elementary step CH2CC* + * → CHCC* + H* on Co(0001)
functional: harmonic transition-state theory on RPBE//rev-vdW-DF2
log10(kf/s⁻¹) at 200 °C: 3.6
log10(kf/s⁻¹) at 300 °C: 5.2
log10(kf/s⁻¹) at 400 °C: 6.4
log10 of the reverse reaction rate per site in s⁻¹ at unit coverages and 300 °C: 7.2

CH2N adsorbed on Si-terminated PtSi(011) (axes b < a < c)
functional: rev-vdW-DF2
remark: this method missed its lab check
formation energy relative to CH4(g), NH3(g) and H2(g): 1.27 eV